YScTa2O8 (P2); r2SCAN; avg. distance from Ta to its 6 NNs: 2.011 Å
Hf5TaW2C8 (P2/m); r2SCAN; avg. distance from Ta to its 6 NNs: 2.249 Å; avg. distance from Hf to its 6 NNs: 2.296 Å
Hf3Ta3W2C8 (P2/m); r2SCAN; avg. distance from Ta to its 6 NNs: 2.255 Å; avg. distance from Hf to its 6 NNs: 2.266 Å
orthorhombic ordered Li2Ta0.5Nb0.5VS4 (Imm2, orthorhombic); r2SCAN; avg. distance from Ta to its 6 NNs: 2.479 Å
orthorhombic ordered KTa0.5Nb0.5O3 (Imm2, orthorhombic); HSE06; avg. distance from Ta to its 6 NNs: 2.007 Å
monoclinic Ta2CdBr6 (C2/m, monoclinic); r2SCAN+D3(BJ); avg. distance from Ta to its 6 NNs: 2.705 Å
monoclinic Ta3NbN5 (Cm, monoclinic); r2SCAN; avg. distance from Ta to its 6 NNs: 2.152 Å; avg. distance from Nb to its 6 NNs: 2.188 Å